Calculated properties

Q: What does HISS give for Zn-site Sn near the a-Al2O3/a-InGaZn4O7 interface (0.3 Å into the amorphous InGaZn4O7 from interface 1) (remark: one site in one model; one charge is only metastable; the glass itself may hold the carrier; the same calculation in HSE06 missed its lab check)?
A: The (+2/+1) charge transition level above the VBM of amorphous InGaZn4O7 is 3.49 eV.